We ran HSEsol on the (100) surface of Hg2ZnSeTe2 (Imm2) (4.4 Å film) and found that its EA is 3.6 eV.